1. monoclinic HfO$_{2}$, Te substituting for O ($\mathrm{Te_{O}}$), charge 0, on the O site with 3 Hf at 2.04 to 2.14 Å, atom: O with 4 Hf at 2.03 to 2.27 Å, 4.4 Å from the defect: HSE06 ΔSCF on r2SCAN geometries (remark: such values missed their lab check) O 1s binding energy shift with respect to the corresponding site in the pristine bulk 0.41 eV, ΔE$_{B}$(O 1s) relative to the perfect-crystal O site average 0.67 eV
2. Rh(Me-amd)(CO) adsorbed on Si-terminated MnP-type RhSi(011) (axes b < a < c), Me-amd: N,N'-dimethylacetamidinate: rev-vdW-DF2 d$_{min}$(Rh–Si), adsorbate Rh to surface Si 2.32 angstrom, shortest Rh_ads–Rh_surf distance 2.72 angstrom, d$_{min}$(N–Rh), adsorbate N to surface Rh 2.44 angstrom, d$_{min}$(N–Si), adsorbate N to surface Si 1.83 angstrom, Rh–N bond length in the adsorbate 2.21 angstrom, length of the longest C-N bond within the adsorbed species 1.47 angstrom
3. trigonal SrGe$_{2}$, r2SCAN-relaxed structure: HSE06 + Boltzmann transport with a constant mean free path (remark: not checked against measurements) orbital MR (B ⊥ I, Bλ = 100 T nm, three-axis average) 3.1 %, orbital MR (B ⊥ I, Bλ = 1000 T nm, three-axis average) 150 %, orbital magnetoresistance with field parallel to current (average of three axes, B times mean free path = 100 T nm) 1.4 %, orbital magnetoresistance with field parallel to current (average of three axes, B times mean free path = 1000 T nm) 38 %
4. GaEt3 adsorbed on bare Ti(0001), associative (non-dissociative) adsorption at 0.84 nm⁻²: rev-vdW-DF2 (remark: the same calculation in r2SCAN+rVV10 missed its lab check; the program warned about an electronic state; at best metastable, as a reacted form is lower in r2SCAN+rVV10) adsorption energy (negative if bound) -2.65 eV
5. the reaction C2H5* → CH3* + CH2* on Mo(321): RPBE//rev-vdW-DF2 (remark: not checked against measurements) reaction energy with each species adsorbed separately -0.14 eV
6. the reaction Ru(cod)(CO)* → Ru(CO)* + cod* on Ru(0001), cod: 1,5-cyclooctadiene: rev-vdW-DF2 (remark: this method puts whole depositions too far uphill) reaction energy with each species adsorbed separately 0.23 eV
7. the reaction SiI2CH3* → CH3* + SiI2* on Si-terminated ZrSi2(021) (axes c < a < b): RPBE//rev-vdW-DF2 (remark: only an estimate, as no saddle converged) forward activation barrier from the adsorbed reactant 1.47 eV
8. 4H-SiC, Mg substituting for C ($\mathrm{Mg_{C}}$), 4H polytype, Mg displaced from the quasi-cubic C site into a vacancy-interstitial-like configuration, q = +4, defect density 1e20 cm^-3, without phonon-carrier scattering: PBEsol (partly with r2SCAN force constants) + T-matrix and Boltzmann transport (remark: the same calculation in r2SCAN missed its lab check on dopants that give free carriers; the defect's scattering is probably a little low; from a small supercell, whose images affect the defect strongly; rough, as an atom is too loosely held to be harmonic) average inverse relaxation time for phonon-defect scattering at 2 THz 68 ns⁻¹, average inverse relaxation time for phonon-defect scattering at 3 THz 7.9 ns⁻¹, average inverse relaxation time for phonon-defect scattering at 4 THz 16 ns⁻¹, average inverse relaxation time for phonon-defect scattering at 6 THz 140 ns⁻¹, average inverse relaxation time for phonon-defect scattering at 8 THz 180 ns⁻¹, average inverse relaxation time for phonon-defect scattering at 12 THz 200 ns⁻¹
9. Si3N4, recoiling N atom, β-Si3N4 structure, off the threefold axes, bonded to 3 Si, 182-atom cell at 0 K, kicked along [0.1 -0.05 -0.05 1], 38° from pointing at a bonded neighbour, on a line that passes 1.1 Å from the Si atom 1.4 Å ahead, one trajectory after a recoil of 20.6 eV: r2SCAN molecular dynamics kinetic energy of the primary knock-on atom at 2.72 fs 17.20 eV, kinetic energy of the primary knock-on atom at 3.45 fs 15.33 eV, kinetic energy of the primary knock-on atom at 5.06 fs 11.69 eV, kinetic energy of the primary knock-on atom at 7.81 fs 10.18 eV, kinetic energy of the primary knock-on atom at 11.77 fs 7.40 eV, kinetic energy of the primary knock-on atom at 18.28 fs 3.00 eV
10. gas-phase reaction FeCl → Fe + Cl: PBE0-D3(BJ) (remark: a ground state's spin is unsure) BDE_298 343.6 kJ/mol, entropy change of the reaction at 298 K and 1 bar 97 J/(mol K)
11. O vacancy near the SiO$_{2}$/4H-SiC interface on the polar basal-plane faces, 0.9 Å into the amorphous SiO2 from interface 1, the Si face, (0001), of 4H-SiC against SiO2, at a site bonded to 2 Si, Fermi level at the VBM of 4H-SiC, against O2 molecules: HISS (remark: one site in one model; not checked against measurements) E^f (q = +2) 4.63 eV, E^f (q = +1) 5.92 eV, E^f (q = 0) 5.97 eV
12. gaseous TaOI2⁺, cation of: diiodooxotantalum: ωB97M-V//ωB97X-D3(BJ) ground-state spin multiplicity (2S + 1) 1
13. atomic O adsorbed on bare α-quartz SiO2(0001), closed by siloxane bridges, coverage of 0.70 nm⁻²: rev-vdW-DF2//r2SCAN+rVV10 (remark: not checked against measurements) adsorption energy (negative if bound) -0.12 eV, adsorption energy using one-half the total energy of free O$_{2}$ as the zero 2.96 eV
14. an O vacancy with added F near the interface of Si4O5N2 on Si(001), 0.3 Å into the amorphous Si4O5N2 from interface 1: TASK (remark: one site in one model; shallow levels aren't counted) most stable defect charge state with the Fermi energy at the top of the silicon valence band 0.00 e, stable charge q with the Fermi energy at the bottom of the Si conduction band -1 e
15. cubic Li (space group Fm-3m, no. 225), (111) single crystal, in-plane transport perpendicular to [10-1], fully diffuse surface scattering (p = 0): r2SCAN + a Boltzmann size-effect model ρ$_{film}$ (5 nm, 295 K) 18.1 μΩ cm, ρ$_{film}$ (10 nm, 295 K) 13.7 μΩ cm, ρ$_{film}$ (20 nm, 295 K) 11.2 μΩ cm
16. hexagonal NbSi$_{2}$ (space group P6$_{2}$22, no. 180), random distribution of niobium vacancies, concentration 10% on the niobium sublattice, 3.2 per 100 sites overall, frozen ions, orientationally averaged: PBEsol + Kubo-Greenwood (remark: not checked against measurements) ρ$_{0}$ 173 μΩ cm, specific residual resistivity of the defects ρ$_{0}$/c 54 μΩ cm per % of sites